Calculated properties

1. BaGeOF4 (Pbcm), K on Ba's site, in the growth that favours it most: r²SCAN with HSE06 band edges (remark: further charges may be stable) charge-state 0 formation energy (EF at the VB maximum) 1.51 eV, charge-state -1 formation energy (EF at the VB maximum) 3.24 eV
2. calcite-type InBO3 (R-3c), (10-14) surface, ending in O over InBO, from the bulk band edges: DFT-r2SCAN electron affinity 4.1 eV
3. LiNb13O33 (C2/m), (001) surface, ending in half a plane of LiO2 over Nb, from the bulk band edges: DFT-r2SCAN electron affinity 2.7 eV
4. trigonal FrScSe2O8 (P-3), substitutional Mg impurity at the Sc site: DFT-HSE06 (remark: further charges may be stable) donor level (0/+) above Ev 0.55 eV, donor level (0/+) below Ec 5.67 eV, acceptor level (-/0) above Ev 0.99 eV, acceptor level (-/0) below Ec 5.22 eV